Simulation summary

Formula	Case	Method	Nearest Mo neighbour distance from the Si solute [Å]	Bader charge of the silicon solute [e]	Atomic volume of the Si solute (Voronoi) [Å^3]
Si at the Σ11 (332)[11̄0] STGB in bcc Mo	most energetically favourable site, 1 impurity atom per 0.93 nm²	r2SCAN	2.50	-0.65	15.0